First-principles data

When one strontium atom on free-standing monolayer 1H-MoS2 with a vacancy of one molybdenum and three of its sulfur neighbours (cut from the upper face) is calculated with rev-vdW-DF2 on r2SCAN+rVV10 geometries (remark: not checked against measurements; leaving the opening costs more), the activation energy for passing through the sheet from above, starting from the landing site is 2.04 eV and the penetration barrier from below, relative to the landing site is 2.11 eV.
When a single Ni adatom on free-standing pristine monolayer h-BN under 6% biaxial tensile strain is calculated with r2SCAN+rVV10 (remark: not checked against measurements), the activation energy for penetration of the sheet from the site where it lands is 1.92 eV.
We ran rev-vdW-DF2 on r2SCAN+rVV10 geometries on one Cu adatom on free-standing monolayer 1H-MoS2 with three vacant S columns around one ring (remark: not checked against measurements; leaving the opening costs more) and found that its activation energy for penetration of the sheet from the site where it lands is 1.31 eV.
We ran RPBE on r2SCAN+rVV10 geometries on 1T-SnS2 monolayer, free-standing, with adjacent upper-face and lower-face S vacancies at minimum separation and one Na atom (remark: not checked against measurements) and found that its activation energy for penetration of the sheet from the site where it lands is 1.12 eV.
We ran RPBE on r2SCAN+rVV10 geometries on one Bi atom on free-standing graphene with a divacancy whose 4 rim atoms each carry one H (remark: not checked against measurements) and found that its activation energy for penetration of the sheet from the site where it lands is 3.68 eV.
We ran rev-vdW-DF2 on r2SCAN+rVV10 geometries on Mg (single atom) / free-standing 1L h-BN with one V_B (remark: not checked against measurements; leaving the opening costs more) and found that its activation energy for penetration of the sheet from the site where it lands is 1.27 eV.
We ran rev-vdW-DF2 on r2SCAN+rVV10 geometries on one Sn atom on free-standing pristine monolayer GaS (remark: not checked against measurements; assumes that the spin changes freely) and found that its activation energy for penetration of the sheet from the site where it lands is 1.75 eV.
We ran rev-vdW-DF2 on r2SCAN+rVV10 geometries on individual Mn atom on free-standing graphene with a pore-6 defect (six atoms of one ring removed), its 6 edge atoms each decorated with a single F (remark: not checked against measurements; the top is a crossing of two electronic states; a trap on the path costs more to leave) and found that its activation energy for penetration of the sheet from the site where it lands is 1.04 eV.
When one Al atom on free-standing pristine monolayer 1H-WSe2, at 4% biaxial tension is calculated with r2SCAN+rVV10 (remark: not checked against measurements), the activation energy for penetration of the sheet from the site where it lands is 1.49 eV and the penetration barrier through the sheet from the most stable site is 1.67 eV.
We ran r2SCAN+rVV10 on one Se atom on free-standing monolayer 1H-WS2 with one S vacancy in the upper face (remark: r2SCAN+rVV10 missed the one such barrier measured; bonds of the sheet break open; the guest pulls one of the sheet's atoms from its place; the atom probably desorbs more easily than it passes) and found that its barrier to pass through the sheet from where it lands (from above) is 8.35 eV and its barrier to pass through the sheet from where it lands (from below) is 4.49 eV.
When one K atom on free-standing graphene with a 555-777 divacancy is calculated with HSE06+rVV10 on r2SCAN+rVV10 geometries (remark: not checked against measurements), the activation energy for penetration of the sheet from the site where it lands is 12.34 eV.
When lone Fe adatom on a suspended h-BN sheet, one layer thick, with a tetravacancy of one N and its three neighbours, its 6 edge atoms each saturated with one H is calculated with RPBE on r2SCAN+rVV10 geometries (remark: not checked against measurements), the activation energy for penetration of the sheet from the site where it lands is 0.73 eV.
When 1H-WSe2 monolayer, free-standing, with one top-side Se point vacancy and one Bi atom is calculated with HSE06+rVV10 on r2SCAN+rVV10 geometries (remark: not checked against measurements), the activation energy for passing through the sheet from above, starting from the landing site is 7.68 eV and the penetration barrier from below, relative to the landing site is 4.64 eV.
We ran r2SCAN+rVV10 on one Zr atom on free-standing pristine monolayer 1T-PtS2 (remark: not checked against measurements; a trap on the path costs more to leave) and found that its activation energy for penetration of the sheet from the site where it lands is 0.73 eV.
When single Rh atom on freestanding h-BN monolayer with a 21.8° tilt grain boundary of pentagon-heptagon (5-7) pairs containing N-N bonds is calculated with r2SCAN+rVV10 (remark: not checked against measurements; the highest hop lies on one face, not in the crossing), the activation energy for passing through the sheet from above, starting from the landing site is 1.31 eV and the penetration barrier from below, relative to the landing site is 1.78 eV.
We ran RPBE on r2SCAN+rVV10 geometries on single Ir atom on freestanding pristine monolayer GaS (remark: not checked against measurements; a trap on the path costs more to leave) and found that its activation energy for penetration of the sheet from the site where it lands is 0.56 eV.